First-principles data

non-crystalline Si₂N₂O with 1.7 NH₂, 3.4 OH and 3.4 NH terminations per nm², F atom (bonded to W; one of 6 alike) of intact adsorbed WF6, 0.85 nm⁻² coverage; r2SCAN ΔSCF on r2SCAN+rVV10 geometries (remark: not checked against measurements; one small patch, and a learned potential made the glass; the surface is metastable, as it has a lower form; a bond of the surface opens); initial-state contribution to the F 1s core-level shift relative to F bonded to W in gas-phase WF₆ -2.72 eV
amorphous phase of In-Ga-Zn-O with 1:3:2 cation stoichiometry, O atom (bonded to 2 In, 1 Ga and 1 Zn; 2.63 Å from the defect) at interstitial H (charge +1; as a hydroxyl; nearest metals Ga at 2.4 Å, In at 2.5 Å, In at 2.5 Å, Zn at 2.7 Å and Ga at 2.9 Å); r²SCAN (remark: such values missed their lab check; a learned potential made the glass); ¹⁷O quadrupolar coupling constant C_Q -2.71 MHz; electric-field-gradient (EFG) asymmetry η 0.43
Al₂O₃ film on the In₀.₅Ga₀.₅As(110) substrate, As atom (bonded to 2 Ga at 2.44 to 2.47 Å and 1 In at 2.63 Å; 1.6 Å from the defect's centre; 0.6 Å into the In0.5Ga0.5As from the interface) at an As dangling bond (backed by two Ga and one In) with added F (charge -2; 1.7 Å into the In0.5Ga0.5As from the interface) in a stack; HSE06 ΔSCF (remark: atoms' shifts narrowly missed their lab check; one small model of the interface; the alloy is an ordered stand-in; the passivant doesn't stay bonded at the defect; the defect has rebonded away from its first site); As 3d core-level shift relative to the mean binding energy inside defect-free In₀.₅Ga₀.₅As -0.87 eV
magnesium zinc oxide (MgZnO₂) (Pmc2₁), B on the O site, ordered alloy, Wyckoff position 2a, neighbors: 2 Mg + 2 Zn, mean distance 1.98 Å, elemental reservoirs; HSE06 (remark: not checked against measurements); defect formation enthalpy with the Fermi energy at midgap 4.36 eV; preferred defect charge q with the electron chemical potential at mid-gap 3 e; formation energy E_f of the defect with charge +3 for a Fermi level at the top of the valence band -1.44 eV; formation energy E_f of the defect with charge +2 for a Fermi level at the top of the valence band 1.30 eV; formation energy E_f of the defect with charge +1 for a Fermi level at the top of the valence band 4.13 eV
4H-SiC (P63mc), B on Si's site next to Mg on Si's site, 4H polytype, charge +1, spin 1, on the quasi-cubic site of Si and the quasi-cubic site of Si, about C1 symmetry, nucleus: C with 3 Si at 1.85 to 1.87 Å and 1 Mg at 2.21 Å, 3.36 Å from the atom with the most spin; HSE06; ¹³C hyperfine A-tensor eigenvalue closest to zero 6.37 MHz; intermediate-magnitude principal value of the ¹³C hyperfine tensor 7.30 MHz; ¹³C hyperfine tensor eigenvalue with the largest absolute value 59.2 MHz; core-polarization correction to the ¹³C Fermi-contact hyperfine coupling -20.3 MHz
clean Ru(0001), Hf atom (bonded to H and 8 C, and to 4 Ru of the surface) of intact adsorbed HfCp2Me2, 0.99 nm⁻² coverage; PBEsol ΔSCF on r2SCAN+rVV10 geometries (remark: not checked against measurements; partly dissociated, with a bond stretched by over 18%; less sure for a transition metal in a compound); core-level Hf 4f7/2 binding-energy shift (relative to Hf bonded to 12 C in gaseous HfCp2Me2, after adding the adsorbate-free surface's work function) -0.41 eV
substitutional Ni on the Si sublattice at the Σ5 (310)/[001] STGB in fluorite CoSi₂, areal solute density 1/0.89 nm⁻²; r²SCAN (remark: not checked against measurements; the host has moments that may be an artifact; the fracture surfaces are metastable); change in ideal work of separation per segregant atom, Rice-Wang thermodynamic model, segregant remaining at its as-fractured site (negative if embrittling) 0.02 eV; ΔW_sep (solute at its as-cleaved surface site) 0.00 J m⁻²; E_seg^FS (substitutional in bulk CoSi₂ → as-cleaved surface site, negative = bound) -1.55 eV
SrZrO₃ (perovskite, 8 f.u.) with Sr-for-Zr substitution (×1) and O vacancy (×1), stress-free P1 cell, most stable ordering found, pseudocubic frame with a ≤ b ≤ c, single-domain state at 0 K, strain held fixed; r2SCAN+rVV10 with PBEsol's Born charges and ε∞ (remark: this method missed its lab check; the cell is polar, so this may be a frozen ferroelectric's response); isotropic average of the static dielectric tensor 32.1; total (electronic + ionic) dielectric constant along a 30.4; static relative permittivity along the b axis 34.1; static dielectric constant along c 31.7